compound, space group, theory, result
Cs3RbCd2Sn2, Pm, DFT (r2SCAN), theoretical smallest same-k valence-to-conduction gap with SOC 0.49 eV
Al1 C2 Mn4 Si1, P-6m2, DFT (r2SCAN), electric field gradient Vzz at C 0.42 ×10²¹ V/m²; C-site field-gradient asymmetry parameter 0.00